First-principles data

compound & system & theory & remark & result \\
\hline
fluorinated (10-10)-oriented wurtzite ZnO, fluorine areal density 11.9×10¹⁴ cm⁻² & reaction Zn(PMe3)* + PMe3(g) → Zn(PMe3)2* at a top Zn atom (originally bonded to 4 F and 1 O), 1.34 nm² surface cell & rev-vdW-DF2//r²SCAN+rVV10 & not checked against measurements; a state may be metastable; the surface is metastable, as it has a lower form & ΔE_rxn for the ligand-uptake step -1.59 eV \\
CH3 on Rh(111) with 3.0 preadsorbed CH2CHCH2 per nm² & surface cell area 1.01 nm² & RPBE//rev-vdW-DF2 & the same calculation in rev-vdW-DF2 missed its lab check on clean surfaces & adsorption energy, with more negative values meaning stronger binding -1.18 eV; coverage-induced change in adsorption energy from the clean surface (positive if weaker) 0.24 eV \\
hexagonal gallium nitride & Al–N complex (Al(Ga)–N(i)), charge +2, spin 1/2, about C1 symmetry, nucleus: N with 1 N at 1.18 Å and 1 Al at 1.91 Å, part of the defect and with the most spin & HSE & - & ¹⁴N Fermi contact hyperfine constant 18.6 MHz; ¹⁴N anisotropic hyperfine constant b (A∥ = a + 2b) 30.2 MHz; CQ(¹⁴N) 5.34 MHz; EFG asymmetry (Vxx − Vyy)/Vzz 0.05; spin density integrated over the atom's Voronoi cell 0.533 electrons; atomic s spin population ρs (PAW sphere) 0.012 electrons \\
isolated neutral Ni–Ba atom pair & lowest state found, referenced to the free atoms & scalar-relativistic ωB97M-V & not checked against measurements & E_int at R = 0.3 Å 9388.8 eV; E_int at R = 0.35 Å 6305.0 eV; E_int at R = 0.4 Å 4424.3 eV; E_int at R = 0.45 Å 3117.1 eV; E_int at R = 0.5 Å 2223.4 eV; E_int at R = 0.6 Å 1215.0 eV \\